Simulation summary

When Sr₂Ag₂IrO₆ (C2/m) is calculated with r2SCAN + SOC, the Ir orbital magnetic moment (spin quantization axis along [304]) is -0.024 μ_B and the Ir orbital magnetic moment (spin quantization axis along [3 0 2̄]) is -0.011 μ_B.

We ran r2SCAN meta-GGA on Ni2P (P-62m) and found that its lowest plasmon energy is 21.10 eV and its hyperbolic window width is 0.00 eV.